DFT results

* K2UBr6 (Fm-3m): r2SCAN E_form -1.9 eV atom⁻¹
* RuCu2Al3 (P-3m1): SevenNet-l3i5 (machine-learned potential) E_form -0.4 eV atom⁻¹
* AgCuCoSn (Pmmm): RPA@r²SCAN E_form 0.1 eV atom⁻¹
* tungsten dioxide (WO2) (I41/amd): RPA@r²SCAN E_form -1.8 eV atom⁻¹ [expt.: WO2 (P21/c): formation enthalpy -134 kcal/mol]